Simulation summary

GGA-PBEsol predicts that cubic VMnAl2 (F-43m) has an isotropic shear modulus μ (Hill approximation) of 62.55 GPa, a Young's modulus (Voigt–Reuss–Hill average) of 168.0 GPa, a C11 of 226.4 GPa, a C12 of 154.5 GPa and a C44 of 90.66 GPa. PET-MAD-S 1.6 (machine-learned potential) gives Ti2ZnGa5 (Cmmm) an isotropic shear modulus μ (Hill approximation) of 66.80 GPa, a Young's modulus (Voigt–Reuss–Hill average) of 162.8 GPa, a Poisson's ratio ν_H in the Hill approximation of 0.219, a polycrystalline longitudinal elastic wave velocity v_l of 5.192 km s⁻¹, a transverse acoustic velocity v_T in polycrystalline form of 3.115 km s⁻¹ and a θ_D from the mean sound velocity of 412.6 K. PET-OMat-S (machine-learned potential) predicts that ScHf3Zr2 (P-62m) has an isotropic shear modulus μ (Hill approximation) of 55.59 GPa, a Young's modulus (Voigt–Reuss–Hill average) of 139.4 GPa, a C11 of 169.7 GPa, a C12 of 49.00 GPa, a C13 of 56.00 GPa and a C33 of 188.5 GPa. PET-MAD-S 1.6 (machine-learned potential) predicts that tetragonal Mg2ZnSeTe2 (I-4m2) has an isotropic shear modulus μ (Hill approximation) of 18.19 GPa, a Young's modulus (Voigt–Reuss–Hill average) of 47.86 GPa, a C11 of 72.56 GPa, a C12 of 20.19 GPa, a C13 of 36.03 GPa and a C33 of 58.82 GPa.